CaMg6Y5 (Immm, no. 71) by r2SCAN -> states at the Fermi level 0.81 per eV per atom
CaO6Ti2Zn (C2/c, no. 15) by r2SCAN -> elastic constant (C11) 152 GPa, elastic constant (C12) 63.3 GPa, elastic constant (C13) 51.3 GPa, elastic constant (C22) 119 GPa, elastic constant (C23) 66.2 GPa, elastic constant (C33) 165 GPa